Computed values

RuCuAl4 intermetallic (P4/mmm), biaxial ε∥ = +0.75%, (110) plane; SCAN; density of states within about 0.2 eV of the Fermi energy: 0.330 states/eV per atom
lithium niobium fluoride (LiNbF3) (P6_3/mmc); DFT (PBEsol); density of states within about 0.2 eV of the Fermi energy: 1.227 states/eV per atom; G_VRH: 6.75 GPa; Young's modulus E in the Hill approximation: 19.41 GPa; second-order elastic constant C11: 56.45 GPa; second-order elastic constant C12: 44.36 GPa; second-order elastic constant C13: 39.38 GPa